First-principles data

hybrid DFT (HSE06) predicts that rhombohedral B2Al3N3P2 in R3m, rhombohedral has a formation energy per atom of -0.51 eV atom⁻¹.
BEEF-vdW gives tetragonal CrMoPd8 in P4/m, tetragonal (remark: not the ground state) a formation energy per atom of -0.06 eV atom⁻¹.
DFT (r2SCAN) gives monoclinic In3Ga3Sb2P4 in Cm, monoclinic a volume of 25.5 A^3/atom.
DFT (LDA) gives rock-salt magnesium sulfide an energy per atom referenced to the P42/mnm structure of -110.3 meV per atom.
HSE12s gives monoclinic Si2Ge3C in Cm, monoclinic a calculated VBM–CBM gap of 0.00 eV.
In the lab, CaSe (Fm-3m) shows a cohesive energy of 776 kJ/mol (heats of formation). AFQMC gives cubic calcium selenide in F-43m, cubic a cohesive energy E_c of 4.165 eV atom⁻¹.
hybrid DFT (HSE06) gives rhombohedral gadolinium indate in R-3c, rhombohedral a net spin moment of 1.40 μB/atom.
MACE-MPA-0+D3(BJ) (machine-learned potential) gives cubic MgZn3Te4 in P-43m, cubic (+1.5% equibiaxial strain in (110)) a strain energy per atom of 3.367 meV per atom and an average of the two in-plane principal stresses (tension taken as positive) of 1.202 GPa.
When CuAlTe2 (I-42d) is measured, the band gap is 2.06 eV. DD-r2SCANH gives chalcopyrite copper aluminum ditelluride a calculated VBM–CBM gap of 2.23 eV.
AM05 gives trigonal Rb3ClI2 in P-3m1, trigonal a volume of 46.3 A^3/atom.
hybrid DFT (HSE06) predicts that rhombohedral ScAlPAs in R3m, rhombohedral (-1% equibiaxial strain in (11-20)) has a calculated minimum vertical band gap of 2.207 eV.
r2SCAN+rVV10 gives tetragonal Nb2MoZn in P4/mmm, tetragonal a DOS within ~0.2 eV of E_F of 0.458 states/eV per atom.